First-principles data

Q: What does r2SCAN give for Ca8MgPt2 in C2/m?
A: The interband contribution to ε_2 at 0.5 eV is 72, the interband contribution to ε_2 at 0.75 eV is 51, the interband contribution to ε_2 at 1 eV is 34, the interband contribution to ε_2 at 1.25 eV is 20, the interband contribution to ε_2 at 1.5 eV is 14 and the interband contribution to ε_2 at 2 eV is 7.5.

Task: estimate the r2SCAN result for Sr2Pt3InGe4 in #115.
Answer: average Bader volume of Sr 18.1 Å^3, average Bader volume of Pt 25.3 Å^3, average Bader volume of In 20.1 Å^3 and average Bader volume of Ge 18.4 Å^3

Task: estimate the r2SCAN result for ScZr2Co9 in R-3m.
Answer: m(Sc) -0.34 Bohr magnetons and m(Zr) -0.41 Bohr magnetons

Task: estimate the r2SCAN result for Sr2ZnRhO6 in #14.
Answer: bulk modulus B_0 144 GPa

Task: estimate the r2SCAN result for KFeZrS3 in #63.
Answer: magnetic moment 0.50 μB per atom

Task: estimate the r²SCAN+U result for Ba3CeCr2O9 in #5.
Answer: minimum chromium–oxygen bond distance d_min 1.88 Å, minimum cerium–oxygen bond distance d_min 2.20 Å and minimum barium–oxygen bond distance d_min 2.78 Å

Q: What does r²SCAN+rVV10 give for Cs2BaCdI6 in Fm-3m?
A: The minimum cadmium–iodine bond distance d_min is 2.95 Å, the minimum barium–iodine bond distance d_min is 3.31 Å and the minimum cesium–iodine bond distance d_min is 4.43 Å.

Task: estimate the r²SCAN+rVV10 shifted to the HSE06 gap result for ZrSeS in #31.
Answer: n (E ∥ a, λ = 589 nm) 4.60, index of refraction along b at a wavelength of 589 nm 4.36 and refractive index along the c axis at 589 nm 3.17

Task: estimate the r²SCAN+rVV10 result for La4BiSb2Se in P2/m.
Answer: minimum lanthanum–selenium bond distance d_min 3.19 Å, minimum lanthanum–antimony bond distance d_min 3.20 Å and minimum lanthanum–bismuth bond distance d_min 3.24 Å

Task: estimate the r2SCAN result for Mo4N3 in #44.
Answer: real part of the dielectric constant at a wavelength of 633 nm 3.5 and absorptive part ε_2 of the complex permittivity for 633 nm light 26

Q: What does r2SCAN give for In2Ga4Al in #65?
A: The interband contribution to ε_2 at 0.5 eV is 257, the interband contribution to ε_2 at 0.75 eV is 120, the interband contribution to ε_2 at 1 eV is 88, the interband contribution to ε_2 at 1.25 eV is 64, the interband contribution to ε_2 at 1.5 eV is 41 and the interband contribution to ε_2 at 2 eV is 14.

Q: What does r2SCAN give for CoAl6Ge2 in #189?
A: The interband contribution to ε_2 at 0.5 eV is 19, the interband contribution to ε_2 at 0.75 eV is 42, the interband contribution to ε_2 at 1 eV is 40, the interband contribution to ε_2 at 1.25 eV is 22, the interband contribution to ε_2 at 1.5 eV is 27 and the interband contribution to ε_2 at 2 eV is 40.

Q: What does r2SCAN give for LaY2Zn4Si4 in #71?
A: The 450 nm reflectance is 49 %, the 550 nm reflectance is 49 %, the 633 nm reflectance is 49 % and the 650 nm reflectance is 50 %.

Task: estimate the r2SCAN result for Li2Sc(HPO4)(PO4) in #4.
Answer: average Bader volume of Li 3.1 Å^3, average Bader volume of Sc 8.3 Å^3, average Bader volume of H 1.2 Å^3, average Bader volume of P 2.8 Å^3 and average Bader volume of O 15.8 Å^3

Task: estimate the r²SCAN+rVV10 result for La3AuO in #62.
Answer: computed VBM–CBM gap 0.00 eV

Q: What does r²SCAN+rVV10 give for NaI·2H2O in P-1?
A: The elastic stiffness constant C11 is 23.9 GPa, the elastic stiffness constant C12 is 14.7 GPa, the elastic stiffness constant C13 is 13.4 GPa, the elastic stiffness constant C22 is 23.3 GPa, the elastic stiffness constant C23 is 12.8 GPa and the elastic stiffness constant C33 is 25.1 GPa.